DFT results

| Compound | Symmetry | Case | Method | Remark | Result |
|---|---|---|---|---|---|
| 4H-silicon carbide | - | Cd incorporated on the Si sublattice, 4H polytype, charge 0, spin 1, on the hexagonal site of Si, about Cs symmetry, nucleus: Si with 4 C at 1.85 to 1.89 Å, 1.85 Å from the atom with the most spin, mean of 2 alike | HSE | - | spin-up minus spin-down electron count in the atom's Voronoi cell 0.008 electrons; l = 0 projected spin population in the atom's PAW sphere -0.003 electrons; local p-channel spin population (PAW-sphere projection) -0.003 electrons; integrated d spin density inside the atomic PAW sphere 0.010 electrons |
| monoclinic hafnia | P2₁/c | interstitial Ir atom, charge +2, spin 1/2, about Ci symmetry, nucleus: Ir with 4 O at 2.01 to 2.03 Å and 2 Hf at 2.58 Å, part of the defect and with the most spin | HSE | - | spin-up minus spin-down electron count in the atom's Voronoi cell 0.779 electrons; l = 0 projected spin population in the atom's PAW sphere 0.267 electrons; local p-channel spin population (PAW-sphere projection) 0.003 electrons; integrated d spin density inside the atomic PAW sphere 0.694 electrons |
| HfSiO4 | I41/amd | Si on Hf's site next to a vacancy of Hf, charge 0, spin 1, about C1 symmetry, nucleus: Si with 4 O at 1.61 to 1.70 Å, 1.7 Å from the atom with the most spin | DD-PBE0 on HSE06 geometries | - | spin-up minus spin-down electron count in the atom's Voronoi cell -0.005 electrons |
| monoclinic ZrO2 | P21/c | Ga on Zr's site next to a vacancy of O, charge 0, spin 1/2, on the O site with 3 Zr at a mean 2.09 Å, about C1 symmetry, nucleus: Zr with 6 O at 2.04 to 2.28 Å, 3.48 Å from the atom with the most spin | DD-PBE0 on HSE06 geometries | this charge is never the stable one | spin-up minus spin-down electron count in the atom's Voronoi cell 0.223 electrons |
| wurtzite aluminum nitride | - | Ti incorporated on the Al sublattice neighboring Ga incorporated on the Al sublattice, charge 0, spin 1/2, about C1 symmetry, nucleus: Al with 4 N at 1.88 to 1.90 Å, 3.0 Å from the atom with the most spin | r2SCAN on HSE06 geometries | - | spin-up minus spin-down electron count in the atom's Voronoi cell 0.004 electrons |
| diamond cubic Si | Fd-3m | In on Si's site next to interstitial Ni, charge 0, spin 1/2, about Cs symmetry, nucleus: In with 4 Si at 2.48 to 2.68 Å and 1 Ni at 2.53 Å, part of the defect, 2.53 Å from the atom with the most spin | HSE | - | spin-up minus spin-down electron count in the atom's Voronoi cell 0.103 electrons; l = 0 projected spin population in the atom's PAW sphere 0.003 electrons; local p-channel spin population (PAW-sphere projection) 0.107 electrons; integrated d spin density inside the atomic PAW sphere 0.001 electrons |
| HfZrO4 | Pc | W on Hf's site next to Y on Hf's site, polar orthorhombic phase, Hf and Zr in alternate (001) planes, charge 0, spin 1/2, about C1 symmetry, nucleus: Y with 7 O at 2.15 to 2.36 Å, part of the defect, 3.8 Å from the atom with the most spin | HSE | - | spin-up minus spin-down electron count in the atom's Voronoi cell 0.001 electrons; integrated d spin density inside the atomic PAW sphere 0.001 electrons |
| cubic gallium(III) phosphide | - | P vacancy neighboring Mg incorporated on the Ga sublattice, charge -1, spin 1/2, about Cs symmetry, nucleus: Ga with 3 P at 2.38 to 2.46 Å, 3.62 Å from the atom with the most spin, mean of 2 alike | DD-PBE0 on HSE06 geometries | - | spin-up minus spin-down electron count in the atom's Voronoi cell 0.062 electrons |
| B4 zinc(II) oxide | - | Al incorporated on the Zn sublattice neighboring Ag incorporated on the Zn sublattice, charge +1, spin 1/2, about C1 symmetry, nucleus: Zn with 4 O at 1.96 to 1.98 Å, 3.15 Å from the atom with the most spin | DD-PBE0 on HSE06 geometries | - | spin-up minus spin-down electron count in the atom's Voronoi cell 0.009 electrons |
| rutile stannic oxide | - | Au incorporated on the Sn sublattice, charge 0, spin 1/2, about C2h symmetry, nucleus: Sn with 6 O at 2.01 to 2.07 Å, 3.22 Å from the atom with the most spin, mean of 2 alike | HSE | - | spin-up minus spin-down electron count in the atom's Voronoi cell 0.001 electrons; l = 0 projected spin population in the atom's PAW sphere -0.003 electrons; local p-channel spin population (PAW-sphere projection) 0.002 electrons; integrated d spin density inside the atomic PAW sphere 0.001 electrons |
| beta-silicon nitride | - | Tc incorporated on the Si sublattice, charge +2, spin 1/2, about Cs symmetry, nucleus: Si with 4 N at 1.71 to 1.79 Å, 3.16 Å from the atom with the most spin | DD-PBE0 on HSE06 geometries | - | spin-up minus spin-down electron count in the atom's Voronoi cell 0.005 electrons |
| zinc-blende GaAs | F-43m | B on Ga's site next to Ga on As's site, charge -1, spin 1/2, about Cs symmetry, nucleus: Ga with 1 B at 2.12 Å and 3 Ga at 2.43 to 2.54 Å, part of the defect and with the most spin | HSE | - | spin-up minus spin-down electron count in the atom's Voronoi cell 0.221 electrons; l = 0 projected spin population in the atom's PAW sphere 0.002 electrons; local p-channel spin population (PAW-sphere projection) 0.176 electrons; integrated d spin density inside the atomic PAW sphere 0.015 electrons |
| zinc-blende InP | F-43m | Mn on In's site, charge -1, spin 5/2, about Td symmetry, nucleus: P with 1 Mn at 2.48 Å and 3 In at 2.54 Å, 2.48 Å from the atom with the most spin, mean of 4 alike | r2SCAN on HSE06 geometries | - | spin-up minus spin-down electron count in the atom's Voronoi cell 0.027 electrons |
| rutile TiO2 | P42/mnm | Pd on Ti's site, charge -1, spin 1/2, about D2h symmetry, nucleus: Pd with 6 O at 2.02 to 2.11 Å, part of the defect and with the most spin | HSE | - | spin-up minus spin-down electron count in the atom's Voronoi cell 0.635 electrons; l = 0 projected spin population in the atom's PAW sphere 0.001 electrons; local p-channel spin population (PAW-sphere projection) -0.002 electrons; integrated d spin density inside the atomic PAW sphere 0.636 electrons |
| zinc-blende SiGe | F-43m | Ni on Si's site, an ordered alloy, charge -1, spin 1/2, about Cs symmetry, nucleus: Si with 4 Ge at 2.40 to 2.43 Å, 3.71 Å from the atom with the most spin, mean of 2 alike | PBEsol on HSE06 geometries | not the lowest state that a search found; not HSE06's ground state | spin-up minus spin-down electron count in the atom's Voronoi cell 0.016 electrons |
| cubic Y2O3 | Ia-3 | Si on Y's site next to a vacancy of O, charge 0, spin 1/2, on the Y site with 6 O at a mean 2.28 Å, about C1 symmetry, nucleus: Si with 2 O at 1.68 to 1.69 Å, part of the defect and with the most spin | r2SCAN on HSE06 geometries | this charge is never the stable one | spin-up minus spin-down electron count in the atom's Voronoi cell 0.412 electrons |
| alpha-aluminum oxide | R3̄c | Hf incorporated on the Al sublattice neighboring Ge incorporated on the Al sublattice, charge -1, spin 1/2, about C3 symmetry, nucleus: Hf with 6 O at 2.00 to 2.17 Å, part of the defect, 2.7 Å from the atom with the most spin | r2SCAN on HSE06 geometries | - | spin-up minus spin-down electron count in the atom's Voronoi cell 0.146 electrons |
| cubic diamond (carbon) | - | substitutional Mo dopant, charge +1, spin 1/2, about C2v symmetry, nucleus: C with 4 C at 1.52 to 1.55 Å, 3.97 Å from the atom with the most spin, mean of 4 alike | r2SCAN on HSE06 geometries | - | spin-up minus spin-down electron count in the atom's Voronoi cell 0.002 electrons |
| wurtzite gallium(III) nitride | - | interstitial Be atom neighboring Fe incorporated on the Ga sublattice, charge +1, spin 2, about Cs symmetry, nucleus: Fe with 4 N at 1.93 to 2.19 Å and 1 Be at 2.24 Å, part of the defect and with the most spin | PBEsol on HSE06 geometries | - | spin-up minus spin-down electron count in the atom's Voronoi cell 3.345 electrons |
| hexagonal lanthana | P3̄m1 | O vacancy neighboring Al incorporated on the La sublattice, charge -2, spin 1, on the O site with 4 La at a mean 2.39 Å, about C1 symmetry, nucleus: La with 7 O at 2.32 to 2.78 Å, 3.84 Å from the atom with the most spin | HSE | the ground state is unsure; probably depends on the cell's size | spin-up minus spin-down electron count in the atom's Voronoi cell 0.009 electrons; l = 0 projected spin population in the atom's PAW sphere 0.001 electrons; integrated d spin density inside the atomic PAW sphere 0.005 electrons; f-orbital spin population in the atom's PAW sphere 0.003 electrons |
| bixbyite indium(III) oxide | - | Cd incorporated on the In sublattice, charge 0, spin 1/2, on the In site with 6 O at a mean 2.19 Å, about C2 symmetry, nucleus: Cd with 6 O at 2.14 to 2.35 Å, part of the defect, 2.14 Å from the atom with the most spin | DD-PBE0 on HSE06 geometries | - | spin-up minus spin-down electron count in the atom's Voronoi cell 0.091 electrons |